a-SiCN:H (39 at.% H, Si₃₆N₂₂C₂₈H₅₄), reaction Si-H + HCl → Si-Cl + H2 of one molecule with one Si-H bond, at one 1.5 Å bond picked as typical, with the attacked Si bonded to 1 H, 1 N and 2 C, and the leaving H to 1 Si; r2SCAN+rVV10 (remark: this method missed its lab check on reaction energies; the glass is a bond-switching model); ΔGr (byproduct removed to the gas phase, T = 25 °C, pi = 1 bar for every gas): -1.04 eV; ΔGr (byproduct removed to the gas phase, T = 400 °C, pi = 1 bar for every gas): -0.95 eV; ΔGr (byproduct removed to the gas phase, T = 900 °C, pi = 1 bar for every gas): -0.87 eV
AlAu [P2₁/m, no. 11], complex of one Au atom on an Al site and one Al vacancy, cell with β = 92°; DFT (r2SCAN) (remark: this method missed its lab check on diffusion in compounds); effective defect formation energy in the stoichiometric compound at 300 °C: 1.78 eV
gas-phase reaction CH3CH(CH3)NH2 → CH3CHNH2 + CH3; a collision-limit estimate on ωB97M-V//PBE0-D3(BJ) with Lindemann falloff (remark: not checked against measurements); upper-limit log10 k (k in s⁻¹) at 300 °C with 100 Pa of N₂ as bath gas: -11.9
amorphous In-Ga oxide (In:Ga = 2:1), O atom (of a hydroxyl; neighbours Ga at 1.91 Å (which has 5 O), In at 2.32 Å (6 O); H at 0.973 Å; 0.97 Å from the defect) at interstitial H (charge +1; as a hydroxyl; nearest metals Ga at 2.4 Å, In at 2.7 Å, Ga at 2.8 Å, Ga at 3.0 Å and In at 3.2 Å); DFT (r2SCAN) (remark: not checked against measurements; a learned potential made the glass; without the cell's charged background, about 0.2 eV higher per unit of positive charge; with the core hole its sign may differ); initial-state O 1s core-level binding energy shift relative to the O average in the defect-free film: 0.40 eV; initial-state chemical shift of the O 1s XPS binding energy from the same atom's defect-free value: 0.69 eV
an O vacancy with added H near the interface of amorphous HfO2 on amorphous InGaZn4O7, 2.7 Å into the amorphous InGaZn4O7 from interface 1; HISS (remark: one site in one model; not checked against measurements); binding energy of H relative to a free H atom (positive if bound), charge state +1 before and after binding: 3.44 eV
gaseous WO2Me, name: methyldioxotungsten; ωB97X-D3(BJ); ZPE correction: 1.117 eV; lowest harmonic frequency: 88 cm⁻¹; highest vibrational frequency in the harmonic approximation: 3183 cm⁻¹
amorphous InGaZnO₄ (quenching rate = 3 K/ps) with one O atom replaced by N, at an O site originally bonded to Ga at 1.85 Å, Zn at 2.03 Å, Zn at 2.07 Å, Zn at 2.09 Å; HISS (remark: a learned potential made the glass; not checked against measurements, and a related check on crystals missed; one site in one model); incorporation energy of ½N₂ into the O vacancy (initial charge 0, final charge -1, Fermi energy at the CBM, negative if exothermic): -1.16 eV; incorporation energy of ½N₂ into the O vacancy (initial charge +2, final charge -1, Fermi energy at the CBM, negative if exothermic): -1.44 eV
Br⁻ formation from gas-phase SnClBr₂⁻ by neutral loss of SnClBr; ωB97M-V//ωB97X-D3(BJ) (remark: not checked against measurements); dissociation energy D_0: 2.13 eV
4H-silicon carbide, As_Si-V_C pair, 4H polytype, charge 0, spin 1/2, on the hexagonal site of Si and the quasi-cubic site of C, about Cs symmetry, nucleus: C with 4 Si at 1.87 to 1.91 Å, 4.8 Å from the atom with the most spin, mean of 2 alike; r2SCAN on HSE06 geometries (remark: in a test radical the isotropic part was over 25% off the all-electron value); carbon-13 contact hyperfine coupling: 35.0 MHz; b(¹³C) (where A∥ = a + 2b): 3.65 MHz
dissociative electron ionisation of an isolated ReOCl₂ molecule giving neutral ReCl₂, O⁺ and 2 outgoing electrons; CCSD(T)//ωB97X-D3(BJ) (remark: not checked against measurements; a large triples correction); thermochemical threshold at 0 K: 19.96 eV
silicon-I, B_Si-In_Si pair, in its lowest form at each charge; DFT (r2SCAN) (remark: the spin is unsure); lowest eigenvalue of the elastic dipole tensor in charge state 0 (positive for lattice expansion): -9.7 eV; P2 (q = 0), elastic dipole tensor eigenvalue with P1 ≤ P2 ≤ P3 (positive for expansion): 1.1 eV; P1 in the 0 charge state (elastic dipole principal values ordered P1 ≥ P2 ≥ P3, positive for dilatation of the crystal): 1.1 eV
amorphous Al2O3 with 7.2 OH per nm², Mo(CO)6 adsorbed on a full inhibitor layer of acetylacetone (enol) (bound by Hacac + OH* → C5H7O2* + H2O; 3.6 per nm²), 1.11 nm² cell, gas at 10 Pa; transition-state theory on r2SCAN+rVV10 (remark: not checked against measurements; one patch of a glass that a learned potential made; the slab has a lower form; with estimated vibrations); log10(equilibrium coverage) of the molecularly adsorbed species at 250 °C, as a fraction of sites and with reactions neglected: -8.7
an isolated pair of neutral Cd and Sb atoms, lowest electronic state found, classical scattering by the repulsive part of the potential, by centre-of-mass energy; scalar-relativistic PBE0 (remark: not checked against measurements); momentum-transfer cross section at 100 eV: 5.44 Å²; momentum-transfer cross section at 300 eV: 3.58 Å²; momentum-transfer cross section at 1000 eV: 2.02 Å²; momentum-transfer cross section at 3000 eV: 1.10 Å²
bare (110) face of RuAl, surface Ru atom (bonded to 6 Al and 4 Ru, and to Cl of the adsorbate; 0.1 Å above the adsorbate-free surface's top heavy atom; one of 2 alike) beside reacted BCl3 (split into BCl2 (on Ru) and Cl (on Al and Ru)), coverage 1.00 per nm²; RPBE ΔSCF on r2SCAN+rVV10 geometries (remark: its lab check passed, but had no case like this; its calibration, in a metal, may not carry over; other products may be lower); ruthenium 3d5/2 electron binding energy below the Fermi level after calibration against a single experimental peak: 278.69 eV
Si-O hydrolysis by H2O (aqueous, HSQ cluster model SiH₂(OSiH₃)-OSiH₃), 3 further explicit waters, in pure water, associative path; ωB97M-V/C-PCM//B3LYP-D4 (remark: this method missed its lab check; in ωB97M-V/SMD it lies below a neighboring minimum, so is no barrier from that side; the vibrations don't confirm a saddle); ΔG of TS1 for Si-O bond formation at 25 °C with respect to the separate reactants: 46.2 kJ mol⁻¹
W(110) with 0.9 Cl per nm² on its terrace, etch step *WO + *Cl → WOCl(g) (the W is an adatom, and takes Cl from the terrace), 1.13 nm² cell; RPBE//r2SCAN+rVV10 (remark: not checked against measurements; the open-shell product is less sure); ΔE_rxn (to separated products): 4.60 eV; product desorption energy: 3.63 eV; energy cost of releasing the gaseous product from its lowest adsorbed form found: 5.30 eV